According to HSE06 hybrid DFT, Ba replacing B in h-BN (remark: not checked against measurements) has a zero-phonon energy for electron capture at a centre of charge 0 of 3.42 eV, a Franck–Condon shift for electron capture at charge 0 of 0.63 eV, an average vibrational quantum for electron capture by a centre of charge 0 of 111 meV, a classical barrier for electron capture by multiphonon emission at a center of charge 0 of 3.08 eV, a peak photon energy emitted if electron capture by the 0 charge state is radiative of 2.79 eV and an emission linewidth at 300 K for electron capture by the 0 charge state of 0.63 eV.

According to detailed balance with unit sticking on r²SCAN+rVV10//rev-vdW-DF2, AlBr(ads) on Al<sub>3</sub>Ti(110) with Al termination (remark: the same calculation in rev-vdW-DF2 missed its lab check on binding energies) has a log10 k<sub>des</sub> (s⁻¹) at 200 °C of -10.6, a log10 k<sub>des</sub> (s⁻¹) at 300 °C of -6.0 and a log10 k<sub>des</sub> (s⁻¹) at 400 °C of -2.8.

According to HSE06 hybrid DFT, an As interstitial in tellurobismuthite (Bi<sub>2</sub>Te<sub>3</sub>) (remark: a lower state may be missing; a further charge may be stable; this method missed its lab check) has a highest thermodynamically stable charge state of 3 e and a lower end of the stable charge-state range of -1 e.

According to HISS, a H–N defect pair (H<sub>i</sub>–N<sub>i</sub>) in monoclinic HfO<sub>2</sub> (total magnetization (μB): 0 for q = +2, 1 for q = +1, metastable minimum for q = +1) (remark: one charge is never the lowest (negative U)) has a generalized coordinate change ΔQ, charge states +2/+1 of 2.67 amu^½ Å and a maximum displacement of any atom between the q = +2 and q = +1 geometries of 0.18 Å.

At the optB88-vdW on rev-vdW-DF2 geometries level, an ordered monolayer of the alkyne C6H10 (R-C≡CH → RCC* + ½ H2, R = butyl) on bare W(110) (3.54 molecules per nm², 1 per cell) (remark: not checked against measurements; noisy by about 0.05 eV) shows a WF of the uncoated surface of 5.05 eV.

At the RPBE on r²SCAN+rVV10 geometries level, a ferroelectric o-phase (Pca21) Hf<sub>0.5</sub>Zr<sub>0.5</sub>O<sub>2</sub> (111) layer between two grounded Ru (0001) contacts (6-cation-layer ordered-alloy film, hcp Ru coherently strained to it, single domain, abrupt interfaces, cubic fluorite as the polarization reference, 1/2 O added at the top contact per cation of the outermost layer, polarized downward) (remark: not checked against measurements; includes any change in the interface's reconstruction) shows an excess-oxygen formation energy at the initially stoichiometric interface (uncorrected, chemical potential set by O<sub>2</sub> at 0 K) of -1.90 eV per O added.

At the PBE0-D3(BJ)//ωB97X-D3(BJ) level, the gas-phase dissociative ionization e⁻ + CoH2F → CoHF + H⁺ + 2 e⁻ (remark: not checked against measurements; a ground state's spin is unsure; a species has a lower, rearranged form) shows a 0 K thermochemical limit for the reaction of 14.06 eV.

At the PBEsol ΔSCF on r²SCAN+rVV10 geometries level, a C atom (bonded to 3 H and C; one of 8 alike) of intact adsorbed Ti(OiPr)4 on β-Si3N4(0001) with 6.0 NH2 and 6.0 NH per nm² (coverage 0.67 per nm²) (remark: its lab check passed, but had no case like this) shows a C 1s BE (vs. E<sub>vac</sub> of the adsorbate-free surface, one-point calibration to experiment) of 289.04 eV.

According to harmonic transition-state theory on RPBE//rev-vdW-DF2, SiCl2CH3* → SiClCH3* + Cl* on Cu(111) has a log₁₀ of the forward rate constant k<sub>f</sub> (s⁻¹) at 200 °C of 8.9, a log₁₀ of the forward rate constant k<sub>f</sub> (s⁻¹) at 300 °C of 9.6, a log₁₀ of the forward rate constant k<sub>f</sub> (s⁻¹) at 400 °C of 10.0 and a log10 of the reverse rate constant in s⁻¹ at 300 °C, per site at unit coverages of 10.4.

At the transition-state theory on rev-vdW-DF2//r²SCAN+rVV10 level, diethyl disulfide adsorbed on amorphous Al2O3 with 7.2 OH per nm² (1.11 nm² cell, gas at 10 Pa) (remark: not checked against measurements; one patch of a glass that a learned potential made; the slab has a lower form) shows a log10 of the equilibrium fractional coverage of the molecular (non-dissociated) precursor state at 250 °C, ignoring its reactions of -4.3.

At the r2SCAN meta-GGA level, O replacing N in wurtzite GaN (charge +1, C3v symmetry, atom: the defect's O, with 4 Ga as neighbours) shows a single-atom spring constant k<sub>max</sub> along the stiffest direction with all other atoms clamped of 11.4 eV/Å², a middle eigenvalue of the on-site force-constant matrix with all other atoms held fixed of 11.4 eV/Å² and an on-site force constant along the softest direction (all other atoms fixed) of 11.2 eV/Å².

At the r²SCAN+rVV10 level, a surface Ru atom (bonded to 9 Ru, and to N of the adsorbate; level with the adsorbate-free surface's top heavy atom; one of 2 alike) beside the adsorbed product of the step SiMe3* → SiMe2* + Me* (earlier: SiMe3(NMe2) dissociates at its bond to NMe2) on bare Ru(0001) (coverage 0.99 per nm²) (remark: the product may have lower forms) shows a shortest Ru-Ru bond distance of 2.58 Å, a largest bonded Ru–Ru distance of 2.76 Å and a length of the Ru-N bond to the adsorbed species of 2.12 Å.

According to transition-state theory on HSE06-D3(BJ)//r²SCAN+rVV10 with a ωB97M-V cluster correction, the etch step (*O)2SiF2 + COF2(g) → (*O)SiF3 + *OCOF (COF2 breaking the Si-O back bond; once the site has reacted with 1 HF) on α-cristobalite SiO<sub>2</sub>(101) with a surface fluorine density of 4.9 nm⁻² (1.63 nm² surface cell) (remark: r2SCAN+rVV10 missed its lab check on barriers) has a log₁₀[r(1 Torr, 25 °C)/s⁻¹] for reaction from the gas phase (r per free site) of -31.3, a log₁₀[r(1 Torr, 250 °C)/s⁻¹] for reaction from the gas phase (r per free site) of -17.8, a log₁₀[r(1 Torr, 600 °C)/s⁻¹] for reaction from the gas phase (r per free site) of -10.4, a log10(k/s⁻¹) for barrier crossing from the adsorbed state at 25 °C of -23.8 and a log10(k/s⁻¹) for barrier crossing from the adsorbed state at 250 °C of -9.2.

At the PBEsol ΔSCF on r²SCAN+rVV10 geometries level, a B atom (bonded to 3 F, and to O of the surface) of intact adsorbed BF3 on (111) surface of iridium with 25% of its fcc hollows occupied by oxygen in a 2×2 superstructure (θ = 0.98 nm⁻²) (remark: not checked against measurements; a bond of the surface opens) shows a work-function-corrected B 1s binding energy shift vs. B with 3 bonded F neighbours in BF<sub>3</sub> vapour (Φ of the adsorbate-free surface added) of -4.61 eV.

According to HSE06 hybrid DFT, tetragonal P42/nmc HfO<sub>2</sub> co-doped with Nb on 3.12% of cation sites and N on 1.56% of anion sites (zero stress, one Hf<sub>31</sub>NbO<sub>63</sub>N special quasirandom structure (SQS)) (remark: not checked against measurements; the tetragonal cell is distorted, and is tetragonal only on average) has a smallest pseudocubic lattice constant of 5.068 Å, an intermediate pseudocubic lattice parameter of 5.089 Å and a longest pseudocubic axis of 5.207 Å.

According to RPBE on r²SCAN+rVV10 geometries, one Na atom on free-standing monolayer 1H-WS2 with one W vacancy (remark: the same calculation in r2SCAN+rVV10 missed its lab check) has a depth of the deepest binding site below the free-atom energy (positive if bound) of 2.40 eV, an energy at the top of the pass-through barrier, relative to the atom far from the sheet of -1.16 eV, an energy at the global minimum site vs. adatom on the pristine sheet of -1.99 eV and an energy relative to an adatom on the pristine sheet at the transition state for passing through of -0.75 eV.

At the PBE0-D3(BJ)//ωB97X-D3(BJ) level, the reactant complex of the gas-phase protolysis TiBr4 + HN(CH3)2 → Ti(N(CH3)2)Br3 + HBr (singlet) (remark: not checked against measurements) shows a 298 K enthalpy referenced to the isolated reactants of -76.3 kJ/mol.

At the PBE0-D3(BJ) level, gaseous PH2(OEt) shows a molecular dipole of 1.90 D, a HOMO energy level of -7.44 eV, a calculated HOMO/LUMO gap, ΔE<sub>H</sub>-L of 7.11 eV, a zero-point correction of 232.0 kJ/mol, a standard molar entropy at 298 K of 313 J/(mol K) and a harmonic wavenumber of the strongest infrared band of 2309 cm⁻¹.

According to scalar-relativistic LDA, a two-atom system of uncharged La and W in free space (lowest-energy electronic solution found, head-on encounter, energy as E<sub>CM</sub>) (remark: not checked against measurements) has an internuclear separation at closest approach for E = 300 eV of 1.000 Å, an internuclear separation at closest approach for E = 1000 eV of 0.756 Å and an internuclear separation at closest approach for E = 3000 eV of 0.559 Å.

According to r²SCAN with semicore states, an In atom (bonded to 6 O at 2.04 to 2.41 Å) (the lower in coupling of 2 such) in amorphous oxide with a metal composition of In:Ga:Zn = 5:1:3 (quenched sample no. 4, free of defects) (remark: such values missed their lab check, which had only other elements; a learned potential made the glass) has a C_Q(¹¹⁵In) of -371 MHz.

At the a collision-limit estimate on CCSD(T)//PBE0-D3(BJ) level, the gas-phase reaction CoCp(C2H4)2 → Co(C2H4)2 + Cp (remark: not checked against measurements; a large T1 diagnostic; the program warned about an electronic state) shows a log10 k<sub>∞</sub> (s⁻¹), upper bound, 200 °C of -17.4, a log10 k<sub>∞</sub> (s⁻¹), upper bound, 300 °C of -10.8 and a log10 k<sub>∞</sub> (s⁻¹), upper bound, 400 °C of -6.2.

At the r²SCAN on r²SCAN+rVV10 geometries level, reacted acetic acid (split into C2H3O (on Ta) and OH (on Ta)) on distorted cubic TaN(100) without adsorbates (θ = 0.65 nm⁻²) (remark: the thin slab distorts; the surface is metastable, as it has a lower form; other products may be lower) shows a work function Φ of the adsorbate/substrate system of 3.39 eV.

According to RPBE//rev-vdW-DF2, AlH<sub>3</sub>* + CuCl* → AlH<sub>3</sub>Cl* + Cu* on θ-CuAl<sub>2</sub>(001) (Al termination) (remark: this method puts whole depositions too far uphill; the surface itself rearranges) has a Δ<sub>r</sub>E for separately adsorbed species of 0.02 eV.

According to r2SCAN meta-GGA, HfO<sub>2</sub> (polar orthorhombic, Pca2_1) co-doped with La on 3.12% and Al on 3.12% of cation sites, with charge-compensating vacancies on 1.56% of the O sublattice (zero stress, one Hf<sub>30</sub>LaAlO<sub>63</sub> special quasirandom structure (SQS)) has a mean static k value at fixed strain of 22.0, an ε<sub>11</sub>^S (static, a = long axis) of 20.1, an ε<sub>b</sub> at fixed strain (static) of 22.7 and a static relative permittivity ε<sub>r</sub> along the polar c-axis at constant strain of 23.1.